DFT results

We ran PBEsol on P diffusion along the Σ5(310)[001] symmetric tilt GB in bcc Mo (remark: the same calculation in r2SCAN missed its lab check) and found that its segregation energy referenced to the solute's lowest-energy site in bulk Mo (negative values favor segregation) is -1.46 eV.